Computed values

formula; space group; theory; remark; bulk elastic modulus [GPa]
Cu₄MnTe₄; I4̄2m, No. 121; PBEsol; -; 62
C₃CrMoW; Amm2, No. 38; SevenNet-l3i5 (machine-learned potential); -; 376
BrN₃Pb; P2₁/m, No. 11; r²SCAN; -; 42
GeNi₃Rh₄; I4/mmm, No. 139; r²SCAN; doubtful; 223